Formula  Case  Functional  Remark  Result
amorphous InGaZnO₄ (a-InGaZnO₄)  O atom (bonded to 1 In, 1 Ga and 1 Zn; to 2 In and 1 Zn without the defect; 2.55 Å from the defect) at interstitial H (charge -1; as H on metal; nearest metals In at 1.8 Å, In at 2.0 Å, Ga at 2.7 Å, Zn at 2.7 Å and Zn at 3.0 Å)  LAK on r²SCAN geometries  such values missed their lab check; a learned potential made the glass; usually not the lowest form at this charge; includes a lasting rearrangement of the glass  C_Q(¹⁷O) 2.11 MHz
hexafluoroacetylacetone (enol) adsorbed on α-quartz SiO2(0001) with 9.7 geminal silanols per nm²  coverage 0.70 per nm², intact  r²SCAN+rVV10  -  slab deformation energy 0.22 eV; adsorbate distortion energy 0.04 eV; interaction energy of the strained adsorbate and surface in the distortion/interaction analysis -0.90 eV; E_ads,nl (nonlocal dispersion part of the adsorption energy) -0.38 eV
amorphous HfO₂ with 6.7 OH/nm²  H2O adsorbed on a full inhibitor layer of 3-hexyne (bound by hexyne + H* → C6H11*; 2.5 per nm²), 1.19 nm² cell  HSE06-D3(BJ)//r²SCAN+rVV10  r2SCAN+rVV10 missed its lab check on layers' densities and losses; one patch of a glass that a learned potential made  energy change on adsorption of the intact molecule (negative if bound) -0.88 eV
surface decomposition of Ru(CH₂CHCHCH₂)* to Ru* + CH₂CHCHCH₂* over Ru(0001)  -  rev-vdW-DF2  -  r(Ru···C) of the scissile bond in the transition structure 2.27 Å; ν_imag of the transition state (magnitude, slab frozen) 123 cm⁻¹; Q_ads^TS (Bader, net) -0.43 e; ΔE_ZPE‡ for the forward reaction -0.04 eV